| formula | space group | case | functional | remark | nearest-neighbour distance dNN of Mg (neighbour: O), charge -1 [angstrom] | nearest-neighbour distance dNN of Mg (neighbour: O), charge -2 [angstrom] |
|---|---|---|---|---|---|---|
| wurtzite BeO | P63mc | interstitial Mg | r2SCAN | the guest may have taken a host atom's site; this charge state isn't settled | 1.88 | 1.88 |